Simulation summary

antimony tritelluride, Te recoil, tetradymite structure, bonded to 6 Sb, 140-atom cell at 0 K, at r2SCAN+rVV10's lattice, kicked along [0.07 -1 0.93 0.13], 47° from pointing at a bonded neighbour, on a line that passes 1.9 Å from the Te atom 4.0 Å ahead, one trajectory after a recoil of 13.1 eV by r2SCAN molecular dynamics -> excess potential energy over the defect-free crystal at t = 80.19 fs 7.07 eV, excess potential energy over the defect-free crystal at t = 120 fs 7.89 eV, excess potential energy over the defect-free crystal at t = 176.9 fs 9.31 eV, excess potential energy over the defect-free crystal at t = 266.9 fs 9.54 eV, excess potential energy over the defect-free crystal at t = 394.4 fs 9.49 eV, excess potential energy over the defect-free crystal at t = 589.4 fs 7.81 eV